First-principles data

trigonal GaAgSrF6 (space group P-31c) | r²SCAN | electron occupation of the 4d subshell per silver atom: 10 | DOS-weighted average of E − E_VBM over occupied Ag 4d states: -0.60 eV | electron occupation of the 4s subshell per gallium atom: 0.4 | DOS-weighted average of E − E_VBM over occupied Ga 4s states: -6.94 eV | electron occupation of the 4p subshell per gallium atom: 0.5 | DOS-weighted average of E − E_VBM over occupied Ga 4p states: -5.04 eV
rhombohedral CdAg3Na2 (space group R-3m) | r²SCAN | electron occupation of the 4d subshell per silver atom: 9.9 | occupied Ag 4d band center relative to the Fermi level: -4.81 eV | electron occupation of the 4d subshell per cadmium atom: 10 | occupied Cd 4d band center relative to the Fermi level: -9.30 eV
orthorhombic MnCaBaTe3 (space group Cmcm) | r2SCAN+rVV10 | electron occupation of the 5p subshell per barium atom: 6.0 | DOS-weighted average of E − E_VBM over occupied Ba 5p states: -13.05 eV | electron occupation of the 3d subshell per manganese atom: 5.4 | DOS-weighted average of E − E_VBM over occupied Mn 3d states: -2.84 eV | electron occupation of the 5s subshell per tellurium atom: 1.9 | DOS-weighted average of E − E_VBM over occupied Te 5s states: -10.11 eV
monoclinic In2Ba2As2P (space group C2/m) | r2SCAN+rVV10 | electron occupation of the 5p subshell per barium atom: 6.0 | occupied Ba 5p band center relative to the Fermi level: -12.94 eV | electron occupation of the 5s subshell per indium atom: 1.1 | occupied In 5s band center relative to the Fermi level: -5.84 eV | electron occupation of the 5p subshell per indium atom: 1.9 | electron occupation of the 4s subshell per arsenic atom: 1.7
tetragonal PdRh2Sb (space group P4/mmm) | r²SCAN | electron occupation of the 4d subshell per rhodium atom: 8.4 | occupied Rh 4d band center relative to the Fermi level: -2.47 eV | electron occupation of the 4d subshell per palladium atom: 9.2 | occupied Pd 4d band center relative to the Fermi level: -3.40 eV | electron occupation of the 5s subshell per antimony atom: 1.6 | occupied Sb 5s band center relative to the Fermi level: -10.20 eV
monoclinic UZnF6 (space group C2/m) | r2SCAN+U | electron occupation of the 2p subshell per fluorine atom: 5.5 | DOS-weighted average of E − E_VBM over occupied F 2p states: -4.99 eV
tetragonal Ga5TiSc4 (space group P4/mmm) | r²SCAN | electron occupation of the 4p subshell per gallium atom: 2.4 | occupied Ga 4p band center relative to the Fermi level: -2.93 eV
orthorhombic Ti8BiO7 (space group Cmmm) | r²SCAN | electron occupation of the 2p subshell per oxygen atom: 4.9 | occupied O 2p band center relative to the Fermi level: -6.73 eV